DFT results

Calculations on an O atom (bonded to 1 Si at 1.62 Å and 1 Sn at 1.95 Å with an angle of 131°; 0.6 Å into the amorphous SiO2 from the interface) in a stack of amorphous SiO2 on rutile SnO2(101) with DFT-HSE06 (remark: one small model of the interface) yield an IAO-derived net atomic charge q(O) in the ground state of -0.94 e. With rev-vdW-DF2, we obtain for the reaction 2 Rh(CH2CHCH2)3(g) + 9 AlH3(N(CH3)3)(g) → Rh2Al9(s) + 9 N(CH3)3(g) + 9 C2H4(g) + 21/2 H2(g) (remark: this method missed its lab check, putting depositions too far uphill) a reaction energy from total electronic energies of -5.02 eV, a reaction free energy at 200 °C with each gas at 1 bar of -16.56 eV, a reaction free energy at 300 °C with each gas at 1 bar of -18.87 eV and a reaction free energy at 400 °C with each gas at 1 bar of -21.18 eV. Calculations on the gas-phase bond fission of SiFClBr yielding SiFCl + Br with CCSD(T)//ωB97X-D3(BJ) (remark: not checked against measurements) yield a D_0 of 1.97 eV. Calculations on V_O near the interfaces of a Hf₀.₅Zr₀.₅O₂/SiO₂ bilayer on Si(001) (1.7 Å into the amorphous Hf0.5Zr0.5O2 from interface 2, the first interface of SiO2 with Hf0.5Zr0.5O2, total charge +1, reaction: H in the O vacancy → the vacancy + H on a nearby anion) with HSE06 + transition-state theory with a kT/h prefactor (remark: one path at one site in one model; not checked against measurements) yield a log10(k_forward [s⁻¹]), ZPE included, at 125 °C of -11.6, a log10(k_forward [s⁻¹]), ZPE included, at 400 °C of -1.4, a base-10 logarithm of the reverse rate constant (s⁻¹) including zero-point energy at 125 °C of 11.0 and a base-10 logarithm of the reverse rate constant (s⁻¹) including zero-point energy at 400 °C of 12.0. With rev-vdW-DF2, we obtain for CH₃NCCH₂ adsorbed on the (010) surface of ScSi with mixed Sc/Si termination (lattice parameters c < a < b) (remark: this method missed its lab check) an Ead (negative = bound) of -2.76 eV and an E_form (ref. CH₄(g), NH₃(g), H₂(g)) of 2.34 eV. Calculations on the elementary step Al(C₂H₅)₂F* + * → Al(C₂H₅)₂* + F* on RuAl(100) with Al termination with RPBE//rev-vdW-DF2 yield a reaction barrier measured from the adsorbed reactant of 0.89 eV and a TS energy vs. gas-phase reactant of -0.12 eV. With CCSD(T)//ωB97X-D3(BJ), we obtain for the dissociation of gaseous SnH₃(SH) into SnH₃ and SH (remark: not checked against measurements) a D_0 of 3.09 eV. Calculations on the reaction Si-N + NH3 → Si-NH2 + H-N of one molecule with one Si-N bond in Si-rich hydrogenated amorphous silicon nitride (a-SiN:H, 13 at.% H, Si₅₂N₅₆H₁₆ supercell) (at one 1.78 Å bond picked as typical, with the attacked Si bonded to 3 N and 1 Si, and the leaving N to 3 Si at angles of 116° and 122° to the bond) with PBE0-D3(BJ) on r2SCAN+rVV10 geometries (remark: barely checked against measurements; the glass is a bond-switching model; probably about 0.2 eV too low, to judge by coupled cluster on molecules; the attacked bond doesn't fully break) yield a relative TS energy ΔETS (w.r.t. the gas-phase reactant and guest-free glass) of 1.81 eV and an activation energy relative to the molecule's lowest-energy state next to the bond of 2.45 eV.